Simulation summary

C6H12As2O8 (space group No. 2); r2SCAN+D3(BJ); volume 10.9 Å³/atom
Ta2TiCo9 (space group No. 160); EAM (force field); bulk modulus 194 GPa
Li4AuCu3 (space group Pmm2); DFT (LDA); density of states within about 0.2 eV of the Fermi level 0.275 states/eV per atom
γ-MgH2 (space group Pbcn), +0.8% uniaxial strain along [010]; DFT (PBEsol); computed smallest direct gap 3.594 eV